Computed values

HSE predicts that PdO2 in R-3m, No. 166 has a calculated E_gap of 2.89 eV.
r²SCAN predicts that WMo in Fd-3m, No. 227 has a compression modulus of 298 GPa.
r²SCAN predicts that Bi2SeS2 in Pnma has a calculated E_gap of 1.53 eV.
Meep, on r2SCAN+rVV10 gives HfRu2Ir2Ga3 in P-4m2, No. 115 a contrast of the reticle's dense line/space pattern of 96.0 % and a mask-induced best-focus difference between two pitches of 4.8 nm.
r2SCANh, of the electrons alone, at long wavelengths predicts that BeZnP4 in P2_12_12_1, No. 19 has a birefringence of 0.123 and a refraction index of 2.875.
r²SCAN predicts that Ag2Zn3ThTe2O12 in I4_1/acd, No. 142 has a volume of 12.9 Å3/atom.
r²SCAN predicts that body-centered cubic Ag3PO4 (remark: without LO-TO splitting) has a top zone-centre optical mode of 979 cm⁻¹.
r2SCAN+U predicts that CuBe4O5 in P4_2/mmc, No. 131 has a minimum optical vibrational frequency of 85 cm⁻¹.
HSE predicts that LaAlN2 in I-42d, No. 122 has a calculated E_gap of 3.24 eV.
r2SCAN+U gives Tl3Cu2V2O8 in P-1 a crystal density of 6.07 g/cc and an energy relative to competing phases of 50 meV/atom.
r2SCAN, quasi-harmonic to first order gives LaAlTeO6 in P-6c2, No. 188 a r2SCAN-calculated average linear thermal expansivity at T = 300 K of 4.5 ppm/°C, an average linear thermal expansion coefficient from 300 to 1000 K calculated with r2SCAN of 5.8 ppm/°C, a r2SCAN Grüneisen parameter γ at 300 K of 0.85 and a thermal pressure coefficient αK_T at 300 K calculated with r²SCAN of 1.95 MPa/K.
HSE gives K4MgPtS4 in Pccm, No. 49 a ΔHf of -1.16 eV atom⁻¹.
r²SCAN gives LiNbO3-type ZnSnO3 in R3c a crystal density of 6.86 g/cc, an energy relative to competing phases of 32 meV/atom and a cohesive energy per atom of 4.39 eV atom⁻¹.
Boltzmann equation in r2SCAN+U predicts that TiTa3O6 in R-3, No. 148 (temperature: 300, grain: 50) has a directionally averaged κL at 300 K (BTE, r2SCAN+U) of 11.66 W/(m·K), a lattice thermal conductivity along the least conductive direction at 300 K (BTE, r2SCAN+U) of 10.74 W/(m·K), a lattice thermal conductivity anisotropy κ_max/κ_min at 300 K (r2SCAN+U, BTE) of 1.26, an average phonon linewidth-to-frequency ratio at 300 K from the Boltzmann transport equation with r2SCAN+U of 1.02 %, a coherence fraction κC/κL at 300 K (r2SCAN+U, BTE) of 1.75 % and a r2SCAN+U direction-averaged lattice thermal conductivity κL for 50 nm grains at 300 K of 3.8 W/(m·K).
r²SCAN predicts that Os2Al3 in I4/mmm, No. 139 has a ΔHf of -0.56 eV atom⁻¹.
r²SCAN predicts that TiTaWSb in Pmmm, No. 47 has a compression modulus of 198 GPa.
r²SCAN gives Ca4YN3 in R-3m a modulus of rigidity of 21 GPa and a Young's modulus of elasticity of 54 GPa.
GGA-PBEsol gives the (001) surface of Ca5Sm2Rh in Cmcm a work function Φ of 2.95 eV.
GGA-PBEsol gives Mg2InB2 in P-6m2, No. 187 an electrical resistivity due to phonon scattering at 300 K along the least resistive direction of 6.59 micro-ohm cm, a resistivity anisotropy ρ_max/ρ_min of 4.73, a ρph(77 K) from Ziman's resistivity formula of 1.54 micro-ohm cm, a temperature coefficient of the phonon-limited resistivity at 300 K of 0.386 % per K, a Drude relaxation time at 300 K of 17.0 fs and a plasma frequency (PBEsol) of 5.67 eV.
phonons at Γ and the response to a field (r2SCAN+rVV10) gives Hg4As3P5 in P1 a static dielectric constant εs (AMSET input) of 17.1 and an effective polar-optical-phonon (POP) energy of 11 meV.
r²SCAN gives Zr3TiO8 in P1, No. 1 a volume of 11.4 Å3/atom.
HSE predicts that Rb3Tl4Br7 in Cmmm, No. 65 has a calculated E_gap of 3.35 eV.
r²SCAN predicts that Cs2MgTiSi2 in P-4m2, No. 115 has a ΔHf of -0.12 eV atom⁻¹.
r2SCAN+rVV10 predicts that a (101)-oriented BaAg2GeTe4 surface in I222, No. 23 (remark: perhaps lowered by a distortion) has a surface energy of 0.47 J m⁻².
GGA-PBEsol predicts that LaInSb2 in P2_1/m, No. 11 has a phonon contribution to the resistivity at T = 300 K along the best-conducting axis, including spin-orbit effects of 20.32 micro-ohm cm, a resistivity anisotropy ρ_max/ρ_min with SOC of 7.77, a Ziman resistivity ρe-ph at T = 77 K with spin-orbit coupling (SOC) of 6.69 micro-ohm cm, a temperature coefficient of the phonon-limited resistivity at 300 K with spin-orbit coupling of 0.344 % per K, a τ_Drude (300 K, SOC) of 11.5 fs and a ħω_p (PBEsol+SOC) of 3.63 eV.
r2SCAN+rVV10 gives ZrCoBe in P6_3/mmc, No. 194 a calculated E_gap of 0.00 eV.
r²SCAN gives GaAl4N5 in P3m1, No. 156 a volume of 10.6 Å3/atom.
r²SCAN gives ThRu4As10P2 in C2/m a ΔHf of -0.57 eV atom⁻¹.
G0W0@r2SCAN, with spin-orbit coupling where it matters, at 300 K gives GeO2 in Pbcn, No. 60 (start: r²SCAN, carriers: holes) a DOS mass of holes mdh from G0W0 quasiparticle bands of 4.96 mₑ.
r²SCAN predicts that Sn7Ir3O20 in Cmmm, No. 65 has a ΔHf of -1.53 eV atom⁻¹.
r2SCAN+rVV10 gives a (010)-oriented K2PdP2 surface in Cmcm, No. 63 a surface energy of 0.39 J m⁻².
r²SCAN gives CaLaPt in P4/mmm, No. 123 a net spin moment of 0.00 μB per atom.